a-HfO$_2$ (6.7 OH/nm²), reaction O-H* + Y(MeCp)3 → O-Y(MeCp)2* + MeCpH (Y(MeCp)3 = tris(methylcyclopentadienyl)yttrium) at a full inhibitor layer of butanethiol (bound by BuSH + OH* → C4H9S* + H2O; 3.3 per nm²), less one molecule per cell,, surface cell area 1.19 nm², p = 10 Pa by transition-state theory on ωB97M-V//r²SCAN+rVV10 (remark: not checked against measurements; one patch of a glass that a learned potential made; the separated products may be too high; with estimated vibrations) -> E$_a$,des of the gaseous product at 250 °C (Arrhenius) 0.92 eV, log10(k$_{des}$/s⁻¹) of the gaseous product at 250 °C 8.2
a-Al$_2$O$_3$ with 7.2 F/nm², reaction Ru(PhEt)(Et-chd) → Ru(PhEt)* + Et-chd (Ru(PhEt)(Et-chd) = (1-ethyl-1,4-cyclohexadiene)(ethylbenzene)ruthenium), surface cell area 1.11 nm², p = 10 Pa by transition-state theory on HSE06-D3(BJ)//r²SCAN+rVV10 (remark: not checked against measurements; one patch of a glass that a learned potential made; the slab has a lower form) -> E$_a$,des of the gaseous product at 250 °C (Arrhenius) 0.45 eV, log10(k$_{des}$/s⁻¹) of the gaseous product at 250 °C 12.0
a-Si$_3$N$_4$ surface bearing 4.3 NH$_2$ groups and 4.3 NH groups per nm², reaction N-H* + NiCp2 → N-Ni(C5H5)* + CpH (NiCp2 = bis(cyclopentadienyl)nickel), surface cell area 1.16 nm², p = 10 Pa by transition-state theory on r²SCAN+rVV10 (remark: not checked against measurements; its edge-sharing tetrahedra may be unusually reactive; one patch of a glass that a learned potential made; the slab has a lower form) -> E$_a$,des of the gaseous product at 250 °C (Arrhenius) 0.73 eV, log10 of the prefactor of desorption of the gaseous product in s⁻¹ at 250 °C 19.2, log10(k$_{des}$/s⁻¹) of the gaseous product at 250 °C 12.2
methylated a-SiO$_2$ (SiOCH model) with 2.8 Si-CH$_3$ and 1.4 OH per nm², reaction O-H* + Ni(dmap)2 → O-Ni(dmap)* + Hdmap (Ni(dmap)2 = bis(1-dimethylamino-2-propoxo)nickel) at a full inhibitor layer of (dimethylamino)trimethylsilane (bound by SiMe3(NMe2) + H* → SiC3H9* + C2H7N; 0.7 per nm²), surface cell area 1.45 nm², p = 10 Pa by transition-state theory on optB88-vdW//r²SCAN+rVV10 (remark: not checked against measurements; one patch of a glass that a learned potential made; the slab may have a lower form; with estimated vibrations) -> E$_a$,des of the gaseous product at 250 °C (Arrhenius) 1.18 eV, log10(k$_{des}$/s⁻¹) of the gaseous product at 250 °C 8.1
wurtzite CoO(0001) with 5.7 bridging OH per nm² (a model of cobalt's native oxide), reaction Ru(tmm)(CO)3 → C7H5O3Ru* + H* (by C-H scission, and then H2O leaves to the gas; Ru(tmm)(CO)3 = tricarbonyl(trimethylenemethane)ruthenium) at a full inhibitor layer of ethanol (bound by EtOH + OH* → C2H5O* + H2O; 5.7 per nm²), less one molecule per cell,, 1.40 nm² cell, gas at 10 Pa by transition-state theory on optB88-vdW//r²SCAN+rVV10 (remark: not checked against measurements; other bonds change too; the inhibitors move aside, over an unknown barrier; this method nearly closes the oxide's gap; with estimated vibrations) -> E$_a$,des of the gaseous product at 250 °C (Arrhenius) 1.26 eV, log10(k$_{des}$/s⁻¹) of the gaseous product at 250 °C 4.7
4H-SiC(0001) surface with one OH group bonded to each topmost Si, reaction Mo(PhEt)2 → Mo(PhEt)* + PhEt (Mo(PhEt)2 = bis(ethylbenzene)molybdenum), surface cell area 0.98 nm², p = 10 Pa by transition-state theory on rev-vdW-DF2//r²SCAN+rVV10 (remark: not checked against measurements; on the hexagonally stacked one of this polytype's two terraces; the path was followed in a higher electronic state) -> E$_a$,des of the gaseous product at 250 °C (Arrhenius) 0.50 eV, log10(k$_{des}$/s⁻¹) of the gaseous product at 250 °C 12.4
clean (111) surface of copper, reaction C4H11O3Si* + H2 → Si(nBu)(OH)3 + H* at a full inhibitor layer of butyltrihydroxysilane (bound by Si(nBu)(OH)3 → SiC4H11O3* + ½ H2; 5.4 per nm²), surface cell area 1.48 nm², p = 10 Pa by transition-state theory on optB88-vdW//r²SCAN+rVV10 (remark: r2SCAN+rVV10 missed its lab check on layers' densities and losses; may be too slow, as its settled product isn't used; other bonds change too; the reference surface relaxed to a lower form) -> E$_a$,des of the gaseous product at 250 °C (Arrhenius) 1.41 eV, log10(k$_{des}$/s⁻¹) of the gaseous product at 250 °C 8.5
amorphous MoO3 with 4.1 OH per nm² (a model of molybdenum's native oxide), reaction O-H* + Ru(EtCp)2 → O-Ru(EtCp)* + EtCpH (Ru(EtCp)2 = bis(ethylcyclopentadienyl)ruthenium) at a full inhibitor layer of pyridine (bound by pyridine → C5H4N* + H*; 2.0 per nm²), 1.46 nm² cell, gas at 10 Pa by transition-state theory on optB88-vdW//r²SCAN+rVV10 (remark: not checked against measurements; a structure isn't fully relaxed; its electronic state is in doubt; one patch of a glass that a learned potential made; with estimated vibrations) -> E$_a$,des of the gaseous product at 250 °C (Arrhenius) 1.12 eV, log10(k$_{des}$/s⁻¹) of the gaseous product at 250 °C 7.9